NH2/NH-terminated β-Si3N4(0001) (6.0 NH2 nm⁻², 6.0 NH nm⁻²), band of the symmetric Hf-O stretch of O bonded to C and Hf (one mode per cell) at the reacting site after the step N-H* + Hf(OMe)4 → N-Hf(OMe)3* + MeOH, cell covering 1.5 square nanometres by r2SCAN+rVV10 (remark: the product may have lower forms) => ⟨d⟩ of the stretching bonds 2.011 Å, Cartesian spring constant between the bonded atoms along the internuclear axis 13.1 eV/Å²
clean Si(111)-2×2 with adatoms, band of the symmetric C-H stretch of CH3 bonded to Si (one mode per cell) at the reacting site after the step SiH3CH3(g) → SiH2CH3* + H* (at an adatom and the nearest rest atom (bare Si and bare Si)), 1.5 nm² cell by r2SCAN+rVV10 (remark: the product may have lower forms) => ⟨d⟩ of the stretching bonds 1.093 Å, Cartesian spring constant between the bonded atoms along the internuclear axis 30.3 eV/Å²
OH-terminated amorphous SiO2 (4.1 OH nm⁻²), band of the Si-O stretch of OH bonded to Si (mixed with the motion of the slab's own bonds; 4 modes per cell) at the reacting site before the step O-H* + SiMe3(NMe2) → O-SiMe2(NMe2)* + CH4, cell covering 1.5 square nanometres by rev-vdW-DF2 (remark: one small patch, and a learned potential made the glass) => ⟨d⟩ of the stretching bonds 1.633 Å
OH-covered monoclinic HfO2(-111) (2.3 terminal OH nm⁻², 2.3 bridging OH nm⁻²), band of the C-C stretch of CH3 bonded to C (mixed with the skeletal bend at Zn bonded to C and two O; one mode per cell) at the reacting site after the step O-H* + ZnEt2 → O-ZnEt* + C2H6, cell covering 1.3 square nanometres by r2SCAN+rVV10 (remark: the product may have lower forms) => ⟨d⟩ of the stretching bonds 1.535 Å, Cartesian spring constant between the bonded atoms along the internuclear axis 17.3 eV/Å², contribution of the assigned motion to the band 58 %
bare AlN(10-10), band of the antisymmetric N-C stretch of CH3 bonded to N (mixed with the skeletal bend at Al bonded to four N; one mode per cell) at the reacting site after the step SiMe3(NMe2) → SiMe3* + NMe2*, cell covering 0.9 square nanometres by r2SCAN+rVV10 (remark: the product may have lower forms) => ⟨d⟩ of the stretching bonds 1.446 Å, Cartesian spring constant between the bonded atoms along the internuclear axis 20.6 eV/Å², contribution of the assigned motion to the band 59 %
Ge(100)-(2×1), with one OH and one H on each dimer, and every OH on the same side of the row, band of the Ge-H stretch of GeH bonded to three Ge (one mode per cell) at the reacting site after the step O-H* + MoO2Cl2 → O-MoO2Cl* + HCl, 1.3 nm² cell by r2SCAN+rVV10 (remark: the product may have lower forms) => ⟨d⟩ of the stretching bonds 1.535 Å, Cartesian spring constant between the bonded atoms along the internuclear axis 15.7 eV/Å²
Si0.5Ge0.5(100)-(2×1), with one H on each dimer atom, band of the Ge-H stretch of GeH bonded to three Si (one mode per cell) at the reacting site after the step Si-H* + MoO2Cl2 → Si-MoO2Cl* + HCl, 1.2 nm² cell by r2SCAN+rVV10 (remark: one random arrangement of the alloy; the product may have lower forms) => ⟨d⟩ of the stretching bonds 1.536 Å, Cartesian spring constant between the bonded atoms along the internuclear axis 15.3 eV/Å²
surface-hydroxylated α-Al2O3(0001) with bridge-bonded OH at an areal density of 15.3 nm⁻², band of the O-H stretch of hydrogen-bonded OH bonded to two Al and Hf (2 modes per cell) at the reacting site after the step O-H* + HfI4 → O-HfI3* + HI, cell covering 1.4 square nanometres by PBEsol (remark: the product may have lower forms) => ⟨d⟩ of the stretching bonds 1.004 Å
pristine Ru(0001), band of the Hf-Cl stretch of Cl bonded to Hf and Ru (2 modes per cell) at the reacting site after the step HfCl4 → HfCl3* + Cl*, cell covering 1.0 square nanometres by r2SCAN+rVV10 (remark: the product may have lower forms) => ⟨d⟩ of the stretching bonds 2.405 Å, Cartesian spring constant between the bonded atoms along the internuclear axis 9.5 eV/Å²
H-covered In0.5Ga0.5P(001)-2×2, band of the P-H stretch of PH bonded to Ga, In and P (one mode per cell) at the reacting site before the step PH3(g) + H* → PH2* + H2(g) (at a surface P atom; with one H on each dimer), 1.3 nm² cell by rev-vdW-DF2 => ⟨d⟩ of the stretching bonds 1.427 Å
hydroxylated MgO(111), with 13.1 bridging OH per nm², band of the Hf-O stretch of O bonded to Hf and three Mg (mixed with the skeletal bend at Mg bonded to six O; bend of OH bonded to three Mg; one mode per cell) at the reacting site after the step O-H* + HfCl4 → O-HfCl3* + HCl, 0.9 nm² cell by PBEsol (remark: the product may have lower forms) => ⟨d⟩ of the stretching bonds 1.929 Å
clean Si0.75Ge0.25(001)-2×1, band of the Si-H stretch of SiH bonded to Ge and two Si (one mode per cell) at the reacting site after the step SiH4(g) → SiH3* + H* (at the two atoms of one dimer (bare Si and bare Si)), cell covering 2.4 square nanometres by PBEsol (remark: the product may have lower forms) => ⟨d⟩ of the stretching bonds 1.508 Å